{"formula": "Sc6Se2S", "sg": "P21/c", "case": "(001) surface, ending in Sc over Sc and S", "xc": "DFT-r2SCAN", "work function [eV]": 3.1}
{"formula": "CrN (101)", "sg": "Immm", "case": "terminated by N over Cr, from the bulk band edges", "xc": "DFT-r2SCAN", "ionization energy [eV]": 5.8}